PBE0-D3(BJ) on r²SCAN+rVV10 geometries predicts that the reaction Ga-O + NH3 → Ga-NH2 + H-O of one molecule with one Ga-O bond in Ga2O3 in the amorphous state (breaking one 1.79 Å bond picked so that both TS and product lie low in energy, where the target Ga has 4 bonds to O and the outgoing O has 2 to Ga meeting at 103°) (remark: barely checked against measurements; a learned potential made the glass; other bonds change too; probably about 0.2 eV too low, to judge by coupled cluster on molecules; the search is unsure in glasses with a metal; the attacked bond doesn't fully break) has an activation barrier (from the molecule's lowest state beside the bond) of 0.89 eV. RPBE//r²SCAN+rVV10 predicts that the etch step (*O)3SiCl + HF(g) + H2O(g) → (*O)2SiClF + *OH + H2O(g) (HF breaking the Si-O back bond, with H2O as the proton's relay) on α-cristobalite SiO2(101) slab terminated with Cl at an areal density of 4.9 nm⁻² (simulation box with 1.63 nm² in-plane area) (remark: r2SCAN+rVV10 missed its lab check on barriers) has an activation barrier (from the adsorbed state) of 1.30 eV and a transition-state energy (relative to the separated reactants) of 1.20 eV. HSE06-D3(BJ)//r²SCAN+rVV10 gives the reaction OH* + H* → O* + H2(g) (elimination from an adsorbed fragment; the group's H leaves with the other site's H, and its O atom bonds to that site) at two neighbouring top atoms (Al-OH and Al-H) on H-terminated AlN(0001) apart from the reaction site (three out of four top-layer atoms carry H, 1.00 nm² simulation cell) (remark: not checked against measurements; the surface rearranged as it relaxed) an activation barrier (from the start of the path) of 0.82 eV and a reverse barrier (from the adsorbed products) of 0.40 eV. r²SCAN+rVV10 gives the reaction CCTBA → CO* + C11H10Co2O5* (dissociative adsorption) on uncovered Co(0001) surface (slab model with a 0.84 nm² lateral cell) (remark: this method missed its lab check on barriers; crowded by its periodic images) an activation barrier (from the adsorbed state) of 0.45 eV, a transition-state energy (relative to the separated reactants) of -2.41 eV, a reverse barrier of 0.53 eV and an overall barrier (largest rise from any state to a later one) of 0.45 eV. RPBE//r²SCAN+rVV10 predicts that the reaction H* + H* → H2(g) (recombinative desorption) at two bonded surface atoms (Ga-H and N-H) on otherwise bare GaN(10-10) with its in-plane lattice constants changed by +1.5% (slab model with a 1.35 nm² lateral cell) (remark: r2SCAN+rVV10 missed its lab check on barriers) has an activation barrier of 2.36 eV and a reverse barrier (from the adsorbed products) of 0.77 eV. RPBE//r²SCAN+rVV10 predicts that the etch step *AsH2 + *AsH → *As + AsH3(g) (AsH3 forming from AsH2 and a neighbouring AsH; once the site has reacted with 3 HBr) on (110) face of GaAs with no preadsorbed species (simulation box with 1.35 nm² in-plane area) (remark: not checked against measurements; the initial surface may have a lower form) has an activation barrier of 0.59 eV. r²SCAN+rVV10 predicts that the reaction O-H* + Si2H6 → O-SiH3* + SiH4 (first ligand exchange) on a-InGaZnO4 at a surface coverage of 6.9 OH/nm² (simulation box cross-sectional area: 1.16 nm2) (remark: this method missed its lab check on barriers; one patch of a glass that a learned potential made) has an activation barrier (from the adsorbed state) of 1.06 eV, a transition-state energy (relative to the separated reactants) of 0.51 eV, a reverse barrier (from the adsorbed products) of 1.99 eV and an overall barrier (largest rise from any state to a later one, desorption included) of 1.06 eV. PBE0-D3(BJ) on r²SCAN+rVV10 geometries gives the reaction Si-O + HBr → Si-Br + H-O of one molecule with one Si-O bond in La2Si2O7 in the amorphous state (single typical site: bond length 1.66 Å, Si under attack with 4 O neighbors, departing O with 2 Si neighbors and a bond angle of 118°) (remark: barely checked against measurements; a learned potential made the glass; other bonds change too; probably about 0.2 eV too low, to judge by coupled cluster on molecules; the search is unsure in glasses with a metal; the highest of 3 saddles; includes the molecule's move from another atom, where it may react more easily; next to no barrier is left with zero-point energy; a higher saddle may lie on the way) an activation barrier (from the molecule's lowest state beside the bond) of -0.08 eV. r²SCAN+rVV10 gives the ligand transfer F* + AlH(CH3)2 → H* + AlF(CH3)2, which hands H to a top Al atom (originally bonded to 5 F) on AlF3 (amorphous) (periodic surface cell, 1.39 nm² in area) (remark: this method missed its lab check on barriers; a higher saddle may lie on the way; one site of one small amorphous model; the barrier may be largely the molecule's release from another site) an activation barrier (from the adsorbed state) of 0.97 eV, a transition-state energy (relative to the separated reactants) of -1.03 eV and a reverse barrier (from the adsorbed products) of 0.42 eV. RPBE//r²SCAN+rVV10 predicts that the reaction O-H* + Ta(NMe2)5 → O-Ta(NMe2)4* + HNMe2 (first ligand exchange) on hydroxylated monoclinic ZrO2(001), with 7.5 bridging OH per nm² (1.07 nm² cell) (remark: r2SCAN+rVV10 missed its lab check on barriers; crowded by its periodic images) has an activation barrier (from the adsorbed state) of 0.85 eV, a transition-state energy (relative to the separated reactants) of 1.83 eV and a reverse barrier (from the adsorbed products) of 1.01 eV. ωB97M-V//r²SCAN+rVV10 predicts that the etch step *GaBr2 + Br2(g) → *GaBr2-Br + Br (on 1 As), where Br is shared with In (Br2 splitting its Br-Br bond; once the site has reacted with 2 Br2) on (110)-oriented In0.5Ga0.5As with a clean surface (periodic surface cell, 1.46 nm² in area) (remark: not checked against measurements; a barrierless path may exist; a higher saddle may lie on the way; a lower path may exist; the alloy is an ordered stand-in; the reference surface relaxed to a lower form; the saddle covers only a later part of the step) has an activation barrier (from the start of the path) of 0.64 eV and a transition-state energy (relative to the separated reactants) of -2.26 eV. HSE06-D3(BJ)//r²SCAN+rVV10 with a ωB97M-V cluster correction gives the reaction Ge-H* + Si2Cl6 → Ge-Cl* + SiH(SiCl3)Cl2 (ligand's swap with surface hydrogen; SiCl3 = trichlorosilyl) on Ge(100)-(2×1):H, one H per surface dimer atom (slab model with a 1.28 nm² lateral cell) (remark: not checked against measurements) an activation barrier (from the adsorbed state) of 1.49 eV, a transition-state energy (relative to the separated reactants) of 0.77 eV, a reverse barrier (from the adsorbed products) of 1.34 eV and an overall barrier (largest rise from any state to a later one, desorption included) of 1.49 eV. rev-vdW-DF2//r²SCAN+rVV10 predicts that the reaction SnH4(g) + H* → SnH3* + H2(g) (exchange with a surface group; the molecule's Sn atom gives one of its own H atoms to the leaving group, and takes the surface's) at a surface Si atom at a step's edge on H-terminated Si(001)-(2×1) with nonrebonded SB steps (slab model with a 4.73 nm² lateral cell) (remark: not checked against measurements) has an activation barrier (from the adsorbed state) of 1.84 eV, a transition-state energy (relative to the separated reactants) of 1.62 eV, a reverse barrier (from the adsorbed products) of 2.01 eV and an overall barrier (largest rise from any state to a later one, desorption included) of 1.84 eV. r²SCAN+rVV10 predicts that the reaction Si-O + CH3OH → Si-OCH3 + H-O of one molecule with one Si-O bond in amorphous SiO2 with one OH group per six Si atoms (Si36O75H6 model) (breaking one 1.63 Å bond, chosen for its low saddle-point energy, between an attacked Si with 4 O ligands and a leaving O linking 2 Si at an angle of 136°) (remark: barely checked against measurements; the glass is a bond-switching model; other bonds change too; probably about 0.2 eV too low, to judge by coupled cluster on molecules) has an activation barrier (from the molecule's lowest state beside the bond) of 0.66 eV. HSE06-D3(BJ)//r²SCAN+rVV10 gives the reaction As (adatom) + P (top layer) → As (top layer) + P (adatom) (an adatom's exchange into the top layer) on bare GaP(110) (slab model with a 1.25 nm² lateral cell) (remark: not checked against measurements) an activation barrier of 0.89 eV and a reverse barrier of 0.56 eV. r²SCAN+rVV10 gives the reaction F* + H* → HF(g) (recombinative desorption) at the two atoms of one dimer (Ge-F and Sn-H) on otherwise H-covered Ge(001)-2×1 (2.56 nm² cell) (remark: this method missed its lab check on barriers) an activation barrier of 1.67 eV and a reverse barrier (from the adsorbed products) of 0.53 eV. HSE06-D3(BJ)//r²SCAN+rVV10 predicts that the reaction SiH2Cl2 → SiH2Cl* + Cl* (dissociative adsorption) on bare α-Al2O3(0001) (simulation box cross-sectional area: 1.37 nm2) (remark: r2SCAN+rVV10 missed its lab check on barriers) has an activation barrier (from the adsorbed state) of 0.21 eV, a transition-state energy (relative to the separated reactants) of -0.88 eV and a reverse barrier of 1.14 eV. r²SCAN+rVV10 gives the reaction N-SiHCl2* + NH2 → N-SiCl2* + NH3 (hydrogen abstraction by a radical; following N-H* + SiHCl3 → N-SiHCl2* + HCl; the grafted Si is bonded to one NH of the surface) on β-Si3N4(0001) with 6.0 NH2 and 6.0 NH per nm² (1.50 nm² cell) (remark: not checked against measurements) an activation barrier (from the adsorbed state) of 0.08 eV, a transition-state energy (relative to the separated reactants) of -0.15 eV, a reverse barrier (from the adsorbed products) of 0.92 eV and an overall barrier (largest rise from any state to a later one, desorption included) of 0.25 eV. RPBE//r²SCAN+rVV10 predicts that the etch step (*C)2(*CH)CH + H(g) → (*C)(*CH)CH2 + *C• (H• breaking the C-C back bond) on diamond(100)-2×1 with two H per surface dimer, one on each atom (periodic surface cell, 1.01 nm² in area) (remark: r2SCAN+rVV10 missed its lab check on barriers; semilocal DFT tends to lower or remove radicals' barriers) has an activation barrier (from the adsorbed state) of 1.59 eV, a transition-state energy (relative to the separated reactants) of 1.67 eV, a reverse barrier of 0.85 eV and an overall barrier (largest rise from any state to a later one) of 1.67 eV. r²SCAN+rVV10 gives the reaction Ge-Se + HCl → Ge-Cl + H-Se of one molecule with one Ge-Se bond in amorphous GeSe (at the bond with the lowest transition state found) (remark: barely checked against measurements; a learned potential made the glass; probably about 0.2 eV too low, to judge by coupled cluster on molecules; the molecule may have easier ways to react; the attacked bond doesn't fully break) an activation barrier (from the molecule's lowest state beside the bond) of 0.82 eV. rev-vdW-DF2//r²SCAN+rVV10 predicts that the ligand transfer F* + HI → I* + HF, which hands I to a top In atom (originally bonded to 6 F) on InF3(01-12) (periodic surface cell, 1.17 nm² in area) (remark: r2SCAN+rVV10 missed its lab check on barriers) has an activation barrier (from the adsorbed state) of 0.16 eV, a transition-state energy (relative to the separated reactants) of -0.20 eV and a reverse barrier (from the adsorbed products) of 0.87 eV. r²SCAN+rVV10 predicts that the ligand transfer F* + SnCl4 → Cl* + SnFCl3, which hands Cl to a top Li atom (originally bonded to 5 F) on LiF(100) (1.18 nm² cell) (remark: this method missed its lab check on barriers; no saddle was found) has an activation barrier (from the adsorbed state) of 1.18 eV and an overall barrier (largest rise from any state to a later one, desorption included) of 1.18 eV. rev-vdW-DF2//r²SCAN+rVV10 predicts that the reaction H2O(g) → OH* + H* (dissociative adsorption; OH goes to the In atom and H to the N atom) at two bonded surface atoms (bare In and bare N) on clean InN(11-20) (1.40 nm² cell) (remark: r2SCAN+rVV10 missed its lab check on barriers; a higher saddle may lie on the way) has an activation barrier (from the adsorbed state) of 0.92 eV, a transition-state energy (relative to the separated reactants) of -0.35 eV and a reverse barrier of 1.07 eV. r²SCAN+rVV10 gives the etch step *Zn + *SH + HCl(g) + H2O(g) → *Zn-Cl + H2O(g) + H2S(g) (HCl turning SH into H2S, with H2O as the proton's relay) on zinc-blende ZnS(110), with one H2S for each top Zn, a third of them split into SH and H (1.22 nm² cell) (remark: not checked against measurements; the reference surface relaxed to a lower form) an activation barrier (from the adsorbed state) of 0.62 eV, a transition-state energy (relative to the separated reactants) of -0.37 eV and a reverse barrier (from an intermediate) of 0.08 eV.